According to DFT (LDA), hexagonal NbZrN2 in P-6m2 (under uniaxial strain of +4.5% in the [11-20] direction) (remark: without LO-TO splitting) has an ω_max(Γ) of 660 1/cm.